According to HSE06//r2SCAN+rVV10, a single Na atom adsorbed on bare Si(100) in the p(2×2) asymmetric-dimer reconstruction (remark: the same calculation in r2SCAN+rVV10 missed its lab check on barriers; probably depends on the cell's size; may depend on the cell and k-mesh) has a second-lowest directional hopping barrier for surface diffusion of 0.268 eV.

At the HSE06//r2SCAN+rVV10 level, an isolated C adatom on the bare InP(110) surface (remark: the same calculation in r2SCAN+rVV10 missed its lab check on barriers; the adatom is metastable, as it's lower once it enters or rearranges the surface; it may sink or react before it hops; the saddle lies beneath the surface) shows a second-lowest directional hopping barrier for surface diffusion of 1.517 eV.